{"formula": "Hf₂Co₂Pd", "sg": "P4/mbm, tetragonal", "xc": "r²SCAN", "N(EF) with SOC [per eV per atom]": 0.59}
{"formula": "Sr₂AuGa₄Ge₃", "sg": "P-4m2, tetragonal", "xc": "r²SCAN", "N(EF) with SOC [per eV per atom]": 0.29}
{"formula": "Rb₂Co₃AcF₁₂", "sg": "R-3, rhombohedral", "xc": "r2SCAN+U", "N(EF) with SOC [per eV per atom]": 0.29}
{"formula": "Pd₁₄CuBi", "sg": "Amm2, orthorhombic", "xc": "r²SCAN", "N(EF) with SOC [per eV per atom]": 1.21}
{"formula": "Y₆Fe₂Bi", "sg": "Immm, orthorhombic", "xc": "r²SCAN", "N(EF) with SOC [per eV per atom]": 0.62}
{"formula": "La₃SbAs₂", "sg": "Immm, orthorhombic", "xc": "r2SCAN+rVV10", "N(EF) with SOC [per eV per atom]": 0.06}
{"formula": "Rb₂K₆Au₂O", "sg": "P-31m, trigonal", "xc": "r²SCAN", "N(EF) with SOC [per eV per atom]": 0.49}
{"formula": "Sc₄RuIr₂Sn", "sg": "R-3m, rhombohedral", "xc": "r²SCAN", "N(EF) with SOC [per eV per atom]": 0.29}
{"formula": "CaPd₇Te₂", "sg": "I4/mmm, tetragonal", "xc": "r²SCAN", "N(EF) with SOC [per eV per atom]": 0.50}
{"formula": "La₆Au₂Zn", "sg": "Immm, orthorhombic", "xc": "r²SCAN", "N(EF) with SOC [per eV per atom]": 1.20}
{"formula": "Hf₂TiNi₂Pd₂As₄", "sg": "Pm, monoclinic", "xc": "r²SCAN", "N(EF) with SOC [per eV per atom]": 0.12}
{"formula": "BaSc2Pt2", "sg": "I4/mmm", "xc": "r²SCAN", "N(EF) with SOC [per eV per atom]": 0.54}
{"formula": "V₄WRh₅", "sg": "Pmmm, orthorhombic", "xc": "r²SCAN", "N(EF) with SOC [per eV per atom]": 0.86, "SOC-corrected cohesive energy [eV/atom]": 5.58}
{"formula": "CuAu₃Ga", "sg": "P-1, triclinic", "xc": "r²SCAN", "N(EF) with SOC [per eV per atom]": 0.29}
{"formula": "Y2VPt3Si4", "sg": "P-4m2", "xc": "r²SCAN", "N(EF) with SOC [per eV per atom]": 0.24, "SOC-corrected cohesive energy [eV/atom]": 5.75}
{"formula": "Y₆RuSb₂", "sg": "P-62m, hexagonal", "xc": "r2SCAN+rVV10", "N(EF) with SOC [per eV per atom]": 0.55}